Simulation summary

| formula | space group | case | method | E_vac − EF [eV] |
|---|---|---|---|---|
| scandium zirconium phosphide ScZrP2 | R-3m | (10-14) surface | r2SCAN | 3.71 |
| zirconium beryllium phosphide Zr3BeP2 | Pnma | (301) surface | r²SCAN+rVV10 | 3.59 |
| Zr4GaN2 | P63/mmc | (10-13) surface | PBEsol | 3.81 |
| zirconium arsenide Zr3As | P42/n | (120) surface | r²SCAN+rVV10 | 3.62 |
| V2Ru3Si | Cmmm | (010) surface | r2SCAN | 4.44 |
| Y2Sc3Rh2 intermetallic | C2/m | (100) surface | PBEsol | 3.20 |
| Mg2RhIn5 | Cmcm | (001) surface | r2SCAN | 3.98 |
| titanium oxide Ti5O | C2/c | (311) surface | r2SCAN | 3.94 |
| nickel zinc silicide Ni5Zn2Si | Cmmm | (310) surface, spin polarization neglected | r2SCAN | 4.45 |
| Sc2InN | P63/mmc | (10-10) surface | r2SCAN | 3.49 |
| rock-salt lanthanum monotelluride | - | (100) surface | r2SCAN | 2.81 |
| Y3Pd4 intermetallic | R-3 | (11-20) surface | r2SCAN | 3.81 |
| titanium niobium carbide Ti2Nb2C3 | C2/m | (101) surface | r2SCAN | 4.16 |
| vanadium boride V3B2 | P4/mbm | (201) surface | r2SCAN | 4.52 |
| niobium nickel silicide Nb4NiSi | P4/mcc | (310) surface, spin polarization neglected | r2SCAN | 4.04 |
| zirconium nitride Zr5N6 | C2/m | (10-1) surface | LDA | 3.08 |